Computed values

At the ωB97X-D3(BJ) level, gaseous TiF4(PMe3)⁻ (doublet, anion of: tetrafluoro(trimethylphosphine)titanium) shows a smallest titanium–fluorine internuclear separation (central atom to ligand) of 1.880 Å, a largest Ti–F separation between centre and ligand of 1.920 Å, a Ti–P interatomic distance of 2.682 Å, a minimum F-Ti-F angle of 97 degrees, a widest F–Ti–F angle of 134 degrees and a smallest ∠(F–Ti–P) of 75 degrees.
According to PBE0-D3(BJ) on r²SCAN+rVV10 geometries, the reaction Zr-O + NH3 → Zr-NH2 + H-O of one molecule with one Zr-O bond in ZrO₂ (amorphous) (single reaction site picked for a low TS: breaking bond 2.02 Å, first shell of attacked Zr 6 O, first shell of leaving O 3 Zr, angles to the bond at leaving atom 130° and 132°) (remark: a learned potential made the glass; the attacked bond doesn't fully break) has a calculated zone-center band gap of the transition-state supercell of 5.89 eV and a calculated E_g(Γ) of the product cell of 5.92 eV.
At the rev-vdW-DF2 level, solid C4H11ClGe (SMILES [CH3][Ge]([CH3])([CH3])[CH2]Cl) (molecular crystal, space group Pna21, 4 formula units per primitive cell, hypothetical packing copied from the Si analogue) (remark: this method missed its lab check on differences between like compounds; melting and decomposition are ignored; this functional's sublimation energies depend on the pseudopotentials) shows a common logarithm of the equilibrium vapor pressure in Pa at -100 °C of -2.2, a common logarithm of the equilibrium vapor pressure in Pa at -50 °C of 1.6, a common logarithm of the equilibrium vapor pressure in Pa at 0 °C of 4.0, a common logarithm of the equilibrium vapor pressure in Pa at 25 °C of 4.9 and a T_sub at a vapor pressure of 1 Torr of 232 K.
At the r²SCAN+rVV10 level, graphene-adsorbed Si₂H₆ (free-standing sheet, no substrate) (molecular adsorption, coverage 0.77 nm⁻²) shows a work function shift upon adsorption of 0.06 eV.
At the ωB97M-V//ωB97X-D3(BJ) level, gaseous Cu(CO)3 (name: tricarbonylcopper) shows an E(cation, optimized) − E(cation, neutral geometry) of -0.20 eV and an anion relaxation energy (E_relaxed − E_neutral geometry) of -0.10 eV.
At the r2SCAN level, Fe impurity at the Σ9 (114)[11̄0] symmetric tilt grain boundary in body-centered cubic Mo (solute in its most stable interstitial site, area per solute 0.84 nm²) (remark: this method missed its lab check) shows a segregation energy from substitutional solution in bulk molybdenum (negative when the solute is bound) of 0.13 eV.
At the r²SCAN+rVV10 level, the bcc W(110) / one sheet of graphene / fcc Cu(111) junction (bottom→top, matched at 7:9:9 surface cells, ≤ 2.6% strain, relative twists 6° then 0° between adjacent close-packed rows, zigzag edge direction of the sheet) (remark: an idealized interface) shows an interlayer spacing (between the graphene and the upper Cu) of 2.86 Å and a shortest C-Cu distance (between the graphene and the upper Cu) of 2.19 Å.
According to PW6B95-D3(BJ)//ωB97X-D3(BJ), the gas-phase reaction MoO2Br2 + Si(OH)(NH2)3 → MoO2(OSi(NH2)3)Br + HBr (second reactant: a molecular model of a silanol on nitride; surface modeled: silicon nitride) (remark: not checked against measurements; the new group bends back onto the metal, which a surface may not allow) has an enthalpy of reaction at 298 K of -8.4 kJ mol⁻¹.